r2SCAN+rVV10 run on melt-quenched amorphous TaGaNbOx (Ta:Ga:Nb = 76:13:11) (remark: a learned potential made the glass) finished: density = 6.881 g/cm^3, E = 85.128 GPa, cation coordination number (mean) = 5.506, average bond length = 1.949 Å, E_form = -2.897 eV/atom
r2SCAN+rVV10 run on melt-quenched amorphous Sb–Se (11 at.% Sb and 89 at.% Se) (remark: a learned potential made the glass) finished: harmonic lattice specific heat C_V at 100 K = 0.222 J g⁻¹ K⁻¹, harmonic lattice specific heat C_V at 150 K = 0.256 J g⁻¹ K⁻¹, harmonic lattice specific heat C_V at 200 K = 0.273 J g⁻¹ K⁻¹, harmonic lattice specific heat C_V at 250 K = 0.281 J g⁻¹ K⁻¹, harmonic lattice specific heat C_V at 300 K = 0.286 J g⁻¹ K⁻¹, harmonic lattice specific heat C_V at 400 K = 0.291 J g⁻¹ K⁻¹
r2SCAN run on a-CoHf (atomic ratio Co:Hf = 80:20) (remark: a learned potential made the glass) finished: harmonic lattice specific heat C_V at 100 K = 0.185 J g⁻¹ K⁻¹, harmonic lattice specific heat C_V at 150 K = 0.236 J g⁻¹ K⁻¹, harmonic lattice specific heat C_V at 200 K = 0.261 J g⁻¹ K⁻¹, harmonic lattice specific heat C_V at 250 K = 0.274 J g⁻¹ K⁻¹, harmonic lattice specific heat C_V at 300 K = 0.282 J g⁻¹ K⁻¹, harmonic lattice specific heat C_V at 400 K = 0.290 J g⁻¹ K⁻¹
HSE06 run on melt-quenched amorphous HfSiNO (atomic ratio Hf:Si:N:O = 18.2:18.2:18.2:45.5), antisite O on the N site (ON), mean across sites (remark: this method failed its lab check in oxides; a learned potential made the glass; only 3 of 6 sites gave a value) finished: effective U for charge state 0 = -0.06 eV